Calculated properties

Within ωB97M-V/SMD//B3LYP-D4, the second transition state in the aqueous oxidation of the Ge-Si bond of GeF3-SiH3 (a cluster model of SiGe) by peracetic acid (3 further explicit waters, etchant at 1 mol/L, multistep oxidation; at this point: 2 Ge-O bonds form, O-O breaks and 2 H transfers) is found to have an IAO-derived charge of the germanium center of 1.12 e, a charge of the departing Si atom in the intrinsic atomic orbital basis of 1.03 e and a Wiberg bond order of the Ge–O bond being formed of 0.28.
Within ωB97M-V/SMD//B3LYP-D4, the second transition state for cleavage of the Ge–Si bond in the SiGe cluster model GeH(GeH3)(SiH3)-SiH3 by OH⁻ in water (3 further explicit waters, etchant at 1 mol/L, direct path with no adduct; at this point: H transfer) is found to have an IAO-derived charge of the germanium center of 0.51 e and a charge of the departing Si atom in the intrinsic atomic orbital basis of 0.03 e.
the intermediate in the aqueous cleavage of the Ge-Si bond of GeH(GeH3)2-SiH3 (a cluster model of SiGe) by water (3 further explicit waters, in pure water, direct path with no adduct; at this point: with the bond broken and a new group on the center) was studied in ωB97M-V/SMD//B3LYP-D4, where its IAO-derived charge of the germanium center equals 0.53 e, its charge of the departing Si atom in the intrinsic atomic orbital basis equals -0.28 e and its WBI(Ge–O, new bond) equals 0.59.
the intermediate in the aqueous cleavage of the Ge-Si bond of Ge(GeH3)2(OH)-SiH3 (a cluster model of SiGe) by F⁻ (3 further explicit waters, etchant at 1 mol/L, direct path with no adduct; at this point: with the bond broken and a new group on the center) was studied in ωB97M-V/SMD//B3LYP-D4, where its IAO-derived charge of the germanium center equals 0.94 e, its charge of the departing Si atom in the intrinsic atomic orbital basis equals -0.27 e and its WBI(Ge–F, new bond) equals 0.57.
Within ωB97M-V/SMD//B3LYP-D4, the third intermediate in the aqueous cleavage of the Ge-Sn bond of GeF3-SnH3 (a cluster model of GeSn) by HF (3 further explicit waters, etchant at 1 mol/L, associative path; at this point: with the bond broken and a new group on the center) is found to have an IAO-derived charge of the germanium center of 1.97 e, a charge of the departing Sn atom in the intrinsic atomic orbital basis of -0.02 e and a WBI(Ge–O, new bond) of 0.49.
Within ωB97M-V/SMD//B3LYP-D4, the second intermediate in the aqueous oxidation of the Ge-Si bond of Ge(SiH3)(OH)2-SiH3 (a cluster model of SiGe) by HO2⁻ (no further explicit waters, etchant at 1 mol/L, multistep oxidation; at this point: with the bond broken and nothing in its place) is found to have an IAO-derived charge of the germanium center of 0.37 e and a charge of the departing Si atom in the intrinsic atomic orbital basis of 1.02 e.
the intermediate in the aqueous oxidation of the Ge-Si bond of Ge(OSiH3)2(SiH3)-SiH3 (a cluster model of SiGe under its native oxide) by H2O2 (3 further explicit waters, etchant at 1 mol/L, multistep oxidation; at this point: with the bond broken and nothing in its place) was studied in ωB97M-V/SMD//B3LYP-D4, where its IAO-derived charge of the germanium center equals 0.40 e and its charge of the departing Si atom in the intrinsic atomic orbital basis equals 1.01 e.